[r2SCAN] low-density a-InGaZnO4 (ρ = 4.75 g/cm³), Ga atom (bonded to 4 O; 2.78 Å from the defect) at an O vacancy holding two H (charge +2; as one H on metal and a hydroxyl; the missing O was bonded to 1 Ga and 2 Zn; nearest metals Ga at 1.8 Å, Zn at 2.5 Å, Zn at 2.8 Å, In at 3.1 Å and Ga at 3.7 Å) (remark: such values missed their lab check; a learned potential made the glass; the sign means little, as η is near 1): ⁷¹Ga quadrupole coupling constant (C_Q) = -14.8 MHz, η (EFG) = 0.94